Computed values

Task: estimate the r2SCAN+rVV10 result for CaMoO₃ (space group P2₁/m).
Answer: magnetic moment 0.00 μ_B/atom